First-principles data

alpha-quartz SiO2 in P3221, Mg on Si's site next to interstitial Cu, charge -1
functional: r²SCAN
remark: such values missed their lab check
Si 2p binding energy shift relative to defect-free bulk in the initial-state approximation (single atom 4.2 Å from the defect centre): -0.08 eV

bare GaN(10-10), reaction TiCl4 → TiCl3* + Cl* (dissociative adsorption), 0.99 nm² cell
functional: HSE06-D3(BJ)//r2SCAN+rVV10
remark: other bonds change too; the saddle covers only a later part of the step
theoretical thin-slab band gap including surface states at the transition state: 2.14 eV

bare Ir(111), band of the rock of CH3 bonded to N (the 2nd highest in wavenumber of 4 such; one mode per cell) at the reacting site after the step Hf(NMe2)4 → Hf(NMe2)3* + NMe2*, 1.0 nm² cell
functional: rev-vdW-DF2
remark: such values missed their lab check in r2SCAN+rVV10; the product may have lower forms
ν̃_harm: 1154 cm-1

homogeneous gas-phase protolytic reaction between HfCl2I2 and HI producing HfClI3 and HCl
functional: transition-state theory with Eckart tunneling on r2SCAN-D4//ωB97X-D3(BJ)
remark: the same calculation in ωB97M-V missed its lab check on rates
decadic logarithm of the reaction rate constant in cm³ per molecule per second at 100 °C in the high-pressure limit: -17.5
decadic logarithm of the reaction rate constant in cm³ per molecule per second at 200 °C in the high-pressure limit: -16.6
decadic logarithm of the reaction rate constant in cm³ per molecule per second at 300 °C in the high-pressure limit: -16.0
decadic logarithm of the reaction rate constant in cm³ per molecule per second at 400 °C in the high-pressure limit: -15.5

monoclinic O2Zr, Ir on the Zr site (Ir_Zr), M_tot = 1 μ_B at q = 0, M_tot = 0 μ_B at q = -1
functional: HISS
remark: this method missed its lab check
(0/−) defect level above the top of the valence band: 3.10 eV
(0/−) defect level below the bottom of the conduction band: 3.03 eV

the gas-phase dissociative ionization e⁻ + Co(EtCp)F → Co(EtCp) + F⁺ + 2 e⁻
functional: ωB97M-V//ωB97X-D3(BJ)
remark: not checked against measurements
thermochemical threshold at 0 K: 22.84 eV

bare Al(111), ordered monolayer of the thiol C11H22S (R-SH → RS* + ½ H2, R = undec-10-enyl), 4.15 molecules per nm², 2 per cell
functional: rev-vdW-DF2
remark: this kind of calculation missed its lab check; such changes were mostly too negative; a thicker slab binds a little more weakly
ΔWF upon coating: -0.52 eV

α-In2Se3-type Al2S2Se QL, atomic order S-Al-Se-Al-S (bottom first), in a form that is polar, but stacked as AbBaC, on the polar form's lattice
functional: GGA-PBEsol
remark: not checked against measurements
E − E_polar: -9.17 meV per 5-atom cell